crystal; symmetry; system; theory; E_vac − EF [eV]; experimental value
HfPdGa; P-62c; (11-22) surface, ending in half a plane of Pd over Pd and Ga; r²SCAN; 4.3; -
LaPt₂B; #180; (101̄0) surface, a half-occupied layer of Pt termination above Pt; r²SCAN; 3.9; -
BaCu2Ga; R-3m; (10-11) surface, ending in Cu over Ba; r²SCAN; 2.8; -
Ca₁₁Bi₁₀; #139; (101) surface, Ca termination above 2 Bi; r2SCAN+rVV10; 4.1; -
La₃Au₄Ge₄; #71; (100) surface, La₃Au₄Ge₄ termination above La₃Au₄Ge₄; r²SCAN; 3.8; -
Er₂Ni₂In; #65; (010) surface, In termination above Er; r²SCAN; 4.2; -
EuPd₂P₂; #139; (001) surface, P termination above Eu; r²SCAN; 4.2; -
CoPd2Pt; P4mm; (101) surface, ending in Pd over Pd and Pt; r²SCAN; 4.8; -
SmCo₂In; #51; (100) surface, SmCoIn termination above Co; r²SCAN; 3.6; -
Ca₃NiAg; #11; (101̄) surface, CaAg termination above Ca; r²SCAN; 3.0; -
CaP₄; #14; (001) surface, a half-occupied layer of P termination above P and P; r²SCAN; 5.3; -
LaMnIrSi₂; #119; (103) surface, Mn termination above Si; r²SCAN; 3.4; -
Y₄Pd₃Ge; #25; (001) surface, Y termination above Pd and Ge; r²SCAN; 3.2; -
LaPt₂Zn₃; #191; (0001) surface, a half-occupied layer of Zn termination above LaPt₂; r²SCAN; 4.0; -
HfZr4C5; I4/mmm; (101) surface, ending in half a plane of C over Zr, C, Zr, C and Hf; r²SCAN; 3.5; -
Ta₅As₄; #87; (310) surface, As (out of TaAs) termination above Ta, As, Ta (out of TaAs) and Ta; r²SCAN; 3.8; -
Sc₄TiN₅; #139; (101) surface, Sc termination above N, Sc, N, Sc, N and Sc; r²SCAN; 3.2; -
PdPtZn; Pm; (100) surface, ending in Pd over Zn and Pd; r²SCAN; 4.6; -
Nb₆RhPd; #200; (100) surface, Nb₂Pd termination above Nb; r²SCAN; 4.3; -
TaRuPd₂; #123; (111) surface, TaRuPd₂ termination above TaRuPd₂; r²SCAN; 5.0; -
D022 TaAl₃; -; (001) surface, 2 Al termination above TaAl; r²SCAN; 4.3; TaAl3 (phase not stated): work function = 3 eV (1500 K, approximate)
CaRu2As2; I4/mmm; (101) surface, ending in As over Ru; r²SCAN; 4.6; -
hexagonal BaVSe₃; #194; (101̄1) surface, a half-occupied layer of Se termination above BaSe; r²SCAN; 4.8; -
LaAgIn₂; #63; (110) surface, La termination above Ag; r²SCAN; 2.6; -